{"compound": "Ge₅Si₁₁", "space_group": "Pm, No. 6", "system": "Ga at the Ge position (Ga_Ge) (site 3 of 5), 1/10 substitution", "method": "SevenNet-l3i5 (machine-learned potential)", "energy of substitution [eV]": 0.13}
{"compound": "Fe₂O₃", "space_group": "R3̄c, No. 167", "method": "DFT-r2SCAN", "total magnetic moment per atom [Bohr magnetons per atom]": 1.32, "experimental value": "Fe2O3 (γ): saturation moment per atom 0.48 μB (0 K)"}